the (10-10) Sn₂IrLa₆ surface (space group P-62m, hexagonal) (14.7 Å thick) was studied in PET-OMat-S (machine-learned potential), where its surface formation energy equals 0.65 J m-2. the (100) CdMg₂S₂Se surface (space group Cmc2₁, orthorhombic) (18.5 Å thick) was studied in optB86b-vdW (remark: doubtful: it includes the strain energy of another functional's geometry), where its surface formation energy equals 0.69 J m-2. the (11-20) Bi₂TbLi₃ surface (space group P-3m1, trigonal) (9.2 Å thick) was studied in DFT (PBEsol), where its surface formation energy equals 0.73 J m-2. Within MS-PBEl, the (010) TiNiSi-type PtTiGe surface (7.7 Å thick) (remark: doubtful: it includes the strain energy of another functional's geometry) is found to have a surface formation energy of 2.05 J m-2. the (010) Al₂Cu₄Ni surface (space group Cm, monoclinic) (7.1 Å thick) was studied in SevenNet-0 (machine-learned potential), where its surface formation energy equals 1.54 J m-2. the (100) Al₃V₅ surface (space group I4/mmm, tetragonal) (7.3 Å thick) was studied in PET-OMAD-S (machine-learned potential), where its surface formation energy equals 2.02 J m-2. Within DFT (PBEsol), the (110) L21 GaNi₂Zr surface (6.4 Å thick) is found to have a surface formation energy of 1.76 J m-2. Within MACE-MPA-0 (machine-learned potential), the (10-10) PtCo₄Fe surface (space group P6/mmm, hexagonal) (13.8 Å thick) is found to have a surface formation energy of 2.23 J m-2. the (100) Ag₂Au₂La surface (space group I4/mmm, tetragonal) (8.0 Å thick) was studied in HSE06 hybrid DFT (remark: doubtful: it includes the strain energy of another functional's geometry), where its surface formation energy equals 0.96 J m-2. Within DFT-LDA, the (101) Ga₄Ti₂Sc surface (space group I4/mmm, tetragonal) (16.6 Å thick) (remark: doubtful: it includes the strain energy of another functional's geometry) is found to have a surface formation energy of 1.69 J m-2. Within HSE06 hybrid DFT, the (010) Bi₅Y₆Te surface (space group C2/m, monoclinic) (19.8 Å thick) (remark: doubtful: it includes the strain energy of another functional's geometry) is found to have a surface formation energy of 1.06 J m-2. Within SevenNet-0 (machine-learned potential), the (11-20) surface of Sc3O (space group P6322) (11.1 Å film) is found to have a surface formation energy of 0.86 J m-2.